Simulation summary

[r2SCAN+rVV10] lone Rh atom on free-standing graphene with a single C vacancy, strained by +6% biaxially, at the first-order saddle point of the penetration path (remark: the spin state depends on the k-mesh): Hirshfeld moment of Rh = 0.04 μB, net spin moment = 0 μB